DFT results

compound & symmetry & system & experiment & theory & remark & heat of formation [eV atom⁻¹] \\
\hline
VTaO$_5$ & Pmc2$_1$ & - & - & TPSS & doubtful: it includes the strain energy of another functional's geometry & -2.4 \\
CaInI3 & P21/m & - & - & SevenNet-l3i5 (machine-learned potential) & doubtful: it includes the strain energy of another functional's geometry & -1.3 \\
Y3Sb2Te & P-3m1 & - & - & DFT (LDA) & - & -1.4 \\
InMnSi & Pnma & - & - & DFT (r2SCAN) & - & 0.4 \\
ordered Mg$_{0.25}$Zn$_{0.75}$Po & P$\bar{4}$3m & - & - & DFT (r2SCAN) & - & -0.4 \\
GaZn$_3$Y$_3$La & R$\bar{3}$m & ordering with R$\bar{3}$m symmetry, 50% of pairs unlike & - & SevenNet-0 (machine-learned potential) & - & -0.4 \\
Ga$_2$Lu$_6$N & Fm$\bar{3}$m & - & - & hybrid DFT (HSE06) & - & -0.6 \\
Ta$_4$N$_3$ & I4/mmm & - & - & MS-B86bl & - & -0.8 \\
BiInCs$_2$I$_6$ & R3 & - & - & mBEEF & doubtful: it includes the strain energy of another functional's geometry & -1.1 \\
Ni$_3$Nb & R$\bar{3}$m & - & Ni3Nb (δ): formation enthalpy -130 kJ/mol & SOGGA11 & - & -0.2 \\
W$_2$AlTlO$_8$ & P$\bar{3}$m1 & - & - & DFT-PBEsol & - & -2.2 \\
Ga4N2PAs & Cm & - & - & WC & doubtful: it includes the strain energy of another functional's geometry & -0.2 \\
Sn3Ge12Si & R3m & - & - & optPBE-vdW & doubtful: it includes the strain energy of another functional's geometry & 0.1 \\
CuRuO$_3$ & R$\bar{3}$ & - & - & DFT-PBEsol & - & -0.8 \\
MoVGaC & P-3m1 & - & - & r²SCAN+rVV10 & - & -0.4 \\
Ir2Ag3 & R-3m & - & - & DFT-PBEsol & - & 0.3 \\